Computed values

AlGa3Pt4 (Im-3m) by HSE (remark: doubtful: the cell and its end members may not have kept one structure) => alloy formation enthalpy from the Pm-3m parent compounds PtAl and PtGa 7.133 meV atom⁻¹